Calculated properties

When an O atom (bonded to H and C; donating an H bond to O) of intact adsorbed EtCOOH on pristine (101) facet of anatase TiO$_{2}$ (coverage 0.86 per nm²) is calculated with r2SCAN+rVV10, the O–H bond length is 1.01 Å, the O–C bond length is 1.30 Å, the d(H···O) of the donated H-bond is 1.58 Å and the perpendicular height above the outermost heavy atom of the adsorbate-free substrate is 2.0 Å.

When a surface O atom (bonded to H and Hf, and to Hf of the adsorbate; accepting an H bond from O; 0.1 Å above the adsorbate-free surface's top heavy atom) beside intact adsorbed Hf(OiPr)4 on hydroxylated ($\bar{1}$11) surface of monoclinic HfO$_{2}$ with 2.3 terminal and 2.3 bridging OH groups per nm² (coverage 0.57 per nm²) is calculated with r2SCAN+rVV10, the O–H bond length is 0.96 Å, the O–Hf bond length is 2.11 Å, the length of the O-Hf bond to the adsorbed species is 2.27 Å and the H-bond distance as acceptor, measured to the H on the donor O is 2.11 Å.

When a surface O atom (bonded to H and Si, and to Zr of the adsorbate; level with the adsorbate-free surface's top heavy atom) beside intact adsorbed Zr(OiPr)4 on α-cristobalite SiO$_{2}$(101) surface with 4.9 single silanol groups per nm² (coverage 0.61 per nm²) is calculated with r2SCAN+rVV10 (remark: at best metastable, as a reacted form is lower), the O–H bond length is 0.97 Å, the O–Si bond length is 1.65 Å and the length of the O-Zr bond to the adsorbed species is 2.42 Å.